Q: What does optPBE-vdW give for a (0001)-oriented surface of iridium (Ir) in P63/mmc (15.5 Å thick film) (remark: doubtful: it includes the strain energy of another functional's geometry)?
A: The E_surf is 2.43 J m-2.

Task: estimate the HSE06 result for the (100) surface of ZrAg2 in I4/mmm (5.3 Å film) (remark: doubtful: it includes the strain energy of another functional's geometry).
Answer: E_surf 1.53 J m-2

Task: estimate the LDA result for KAgInCl6(100) surface in C2 (13.8 Å thick film) (remark: doubtful: it includes the strain energy of another functional's geometry).
Answer: E_surf 0.24 J m-2

As measured, Fe2O3 (R-3c) has a mean surface energy of 1.357 J/m².
Task: estimate the PET-OMat-S (machine-learned potential) result for the (11-20) surface of alpha-Fe2O3 in R-3c (9.4 Å film).
Answer: E_surf 1.23 J m-2

Task: estimate the LDA result for UPdGa(10-10) surface in P-62m (17.6 Å thick film) (remark: doubtful: it includes the strain energy of another functional's geometry).
Answer: E_surf 1.94 J m-2

Task: estimate the r2SCAN+SOC result for LaRhSn(10-10) surface in P-62m (12.8 Å thick film) (remark: doubtful: it includes the strain energy of another functional's geometry).
Answer: E_surf 1.10 J m-2

Q: What does HSE06 give for MgTl2SiTe4(100) surface in I-42m (16.7 Å thick film)?
A: The E_surf is 0.13 J m-2.

Task: estimate the HSE06 result for Fe3CoNi(110) surface in P4mm (3.5 Å thick film) (remark: doubtful: it includes the strain energy of another functional's geometry).
Answer: E_surf 1.85 J m-2

Task: estimate the HSEsol result for Ta2Nb9(001) surface in C2/m (6.2 Å thick film) (remark: doubtful: it includes the strain energy of another functional's geometry).
Answer: E_surf 2.88 J m-2

Q: What does GAM give for NiAlNO(101) surface in P4/nmm (15.6 Å thick film) (remark: doubtful: it includes the strain energy of another functional's geometry)?
A: The E_surf is 0.62 J m-2.

Task: estimate the PBEsol result for a (100)-oriented surface of plutonium oxyfluoride (PuOF) in P4/nmm (5.9 Å thick film).
Answer: E_surf 0.95 J m-2

Q: What does optB88-vdW give for BaCuCrTe3(010) surface in P21/m (6.3 Å thick film) (remark: doubtful: it includes the strain energy of another functional's geometry)?
A: The E_surf is 0.66 J m-2.

Q: What does MS-B86bl give for GaSiO3(11-20) surface in P-31m (9.4 Å thick film) (remark: doubtful: it includes the strain energy of another functional's geometry)?
A: The E_surf is 1.00 J m-2.

Q: What does r2SCAN give for the (100) surface of CaPd2Zn2 in I4/mmm (6.1 Å film)?
A: The E_surf is 1.12 J m-2.

Q: What does r2SCAN give for the (100) surface of BeHgZn3Te5 in Imm2 (6.4 Å film)?
A: The E_surf is 0.31 J m-2.

Task: estimate the r2SCAN result for W2Rh3Zn(110) surface in P4/mmm (5.9 Å thick film).
Answer: E_surf 2.84 J m-2

Q: What does PBEsol give for the (010) surface of TlF3 in Pnma (10.6 Å film)?
A: The E_surf is 0.17 J m-2.

Task: estimate the PBEsol+SOC result for a (110)-oriented surface of plutonium monotelluride (PuTe) in Fm-3m (8.7 Å thick film).
Answer: E_surf 0.93 J m-2

Task: estimate the HISS result for SrYSe2F(100) surface in P4/nmm (8.1 Å thick film) (remark: doubtful: it includes the strain energy of another functional's geometry).
Answer: E_surf 0.70 J m-2

Task: estimate the OFR2 result for the (100) surface of Ca2MgNi2 in Immm (10.3 Å film) (remark: doubtful: it includes the strain energy of another functional's geometry).
Answer: E_surf 1.00 J m-2

Task: estimate the r2SCAN+D3(BJ) result for Ga5NP3As(11-20) surface in R3m (7.5 Å thick film).
Answer: E_surf 0.76 J m-2

Q: What does PET-OMat-S (machine-learned potential) give for ErAg2In(110) surface in Fm-3m (4.9 Å thick film)?
A: The E_surf is 0.88 J m-2.

Q: What does HISS give for the (010) surface of AuGaS2 in Cc (4.2 Å film) (remark: doubtful: it includes the strain energy of another functional's geometry)?
A: The E_surf is -0.01 J m-2.

Q: What does MACE-MPA-0 (machine-learned potential) give for CsRhSe2(11-20) surface in R3m (5.8 Å thick film)?
A: The E_surf is 0.39 J m-2.

Task: estimate the PBEsol result for the (010) surface of Ca2O2Cl3 in C2/m (6.0 Å film).
Answer: E_surf 0.42 J m-2

Task: estimate the PET-MAD-S 1.6 (machine-learned potential) result for MgScPt(001) surface in Pnma (4.1 Å thick film).
Answer: E_surf 1.04 J m-2

Q: What does PBEsol give for RhSn(11-20) surface in P63/mmc (7.8 Å thick film)?
A: The E_surf is 1.51 J m-2.

Task: estimate the HSE06 result for Np2Ni2In(100) surface in P4/mbm (10.5 Å thick film) (remark: not the ground state; doubtful: it includes the strain energy of another functional's geometry).
Answer: E_surf 1.10 J m-2

Q: What does HSE06 give for the (100) surface of Ti3GaN in P4/mbm (11.3 Å film) (remark: doubtful: it includes the strain energy of another functional's geometry)?
A: The E_surf is 2.23 J m-2.

Q: What does HSE06 give for BaMg2S3(010) surface in Immm (5.2 Å thick film)?
A: The E_surf is 0.36 J m-2.

Task: estimate the r2SCAN+SOC result for Ti2Se(001) surface in C2/m (9.1 Å thick film) (remark: doubtful: it includes the strain energy of another functional's geometry).
Answer: E_surf 0.67 J m-2

Q: What does MACE-MPA-0 (machine-learned potential) give for Fe2Ir(100) surface in C2/m (8.3 Å thick film)?
A: The E_surf is 2.68 J m-2.